Simulation summary

crystal, space group, case, method, remark, result
polar orthorhombic (Pca21) HfO2 with Mg on 6.25% of the cation sites and compensating vacancies on 3.12% of the O sites, -, "(111) film at -2% biaxial strain, one quasi-random Hf30Mg2O62 cell", HSE06 on r2SCAN+rVV10 geometries, not checked against measurements, theoretical E_g (counting any defect levels) 5.48 eV
amorphous indium tin zinc oxide (In:Sn:Zn = 3:1:2 in atomic ratio) with interstitial hydrogen, -, site average, HSE06 (relaxed in HSE06) + transition-state theory with r2SCAN prefactors, "a learned potential made the glass; not checked against measurements; in r2SCAN it would probably ionise first at some sites; a larger cell would probably lower r2SCAN's barrier at some sites; leaves out hops that are too fast for the theory, which lowers the mean", lg(k/s⁻¹) for the lowest-barrier H jump from metal to metal at 400 °C in charge state -1 7.2
rhombohedral LaAlO3, "R-3c, no. 167", interstitial gold (Au_{i}), DD-RSH-CAM, "a lower state may be missing; the guest may have taken a host atom's site; not converged with the cell's size; spin-orbit coupling matters here, and is left out; less sure for a partly filled d or f shell; r2SCAN misplaces the host's 4f levels; the host's gap may be too wide; this method missed its lab check", E(-/+) - E_VBM 4.68 eV; E_CBM - E(-/+) 1.74 eV
Cu(CF2C(O)CHC(CF3)O)(cod) adsorbed on Al/Cu-terminated η2-CuAl(001) (axes b < c < a), -, "cod: 1,5-cyclooctadiene", RPBE//rev-vdW-DF2, the same calculation in rev-vdW-DF2 missed its lab check, "formation energy relative to Cu(s), CH4(g), H2O(g), HF(g) and H2(g) 19.90 eV"